Formula; Space group; Theory; Result
spinel zinc gallate; -; DFT (r2SCAN); "self-trapped hole level depth 0.95 eV; EST (hole) 0.202 eV"
tetragonal SiS2; I-42d; DFT (r2SCAN); "self-trapped hole level depth 0.57 eV; EST (hole) 0.04 eV"
MgO4Te; P2/c; DFT (r2SCAN); "self-trapped hole level depth 1.85 eV; EST (hole) 0.699 eV"
Sb2TeO6; C2/c; r2SCAN+rVV10; "self-trapped hole level depth 0.87 eV; EST (hole) 0.33 eV"
H2K3NO3Si; P-1; DFT (r2SCAN); "self-trapped hole level depth 2.04 eV; EST (hole) 0.837 eV"
GeNaO5Sb; C2/c; r2SCAN+rVV10; "self-trapped hole level depth 2.05 eV; EST (hole) 0.774 eV"
Ga2O5Pb; Cmcm; DFT (r2SCAN); "self-trapped hole level depth 1.80 eV; EST (hole) 0.69 eV"
Sr2CuO2Br; R-3m; r2SCAN+rVV10; "self-trapped hole level depth 1.05 eV; EST (hole) 0.47 eV"
Mo2O9Zn3; P21/m; DFT (r2SCAN); "self-trapped hole level depth 0.92 eV; EST (hole) 0.36 eV; depth of the self-trapped hole level on O 0.00 eV"
Sr2Hf7O16; R-3; DFT (r2SCAN); "self-trapped hole level depth 1.81 eV; EST (hole) 0.62 eV; depth of the self-trapped hole level on O 1.81 eV"
CuORb; I4/mmm; r2SCAN+rVV10; "self-trapped hole level depth 0.56 eV; EST (hole) 0.229 eV"
Y3InO6; R-3; DFT (r2SCAN); "self-trapped hole level depth 1.23 eV; EST (hole) 0.43 eV"